DFT results

elementary step SiHCl2* → SiCl2* + H* on the Si-terminated (011) surface of MnP-type RhSi (axes b < a < c)
functional: optB88-vdW//rev-vdW-DF2
remark: the same calculation in rev-vdW-DF2 missed its lab check
transition-state energy relative to the adsorbed reactant: 0.36 eV